Computed values

Experiment gives Pb2Nb2O3(SeO3)4 (monoclinic) a band gap of 3.15 eV. Within hybrid DFT (HSE06), Pb2Nb2O3(SeO3)4 (C2/c) is found to have a calculated band gap Eg of 3.86 eV. the sodium europium iridium hydride NaEuIrH6 (F-43m) was studied in DFT (r2SCAN), where its average electron effective mass equals 0.62 mₑ. Within DFT (r2SCAN), the scandium platinum nitride Sc3PtN (Pm-3m) is found to have a principal EFG component Vzz at the Sc site of -7.34 ×10²¹ V/m², a η of the EFG at Sc of 0.00, an abs(CQ) for Sc of 39.0 MHz, a Sc NQR frequency ν_NQR (highest line) of 8.36 MHz, a principal EFG component Vzz at the Pt site of 0.00 ×10²¹ V/m² and a principal EFG component Vzz at the N site of 0.00 ×10²¹ V/m². the cesium iron fluoride Cs7Fe4F15 (P21/c) was studied in r2SCAN+U, where its magnetization M equals 0.00 μ_B/atom.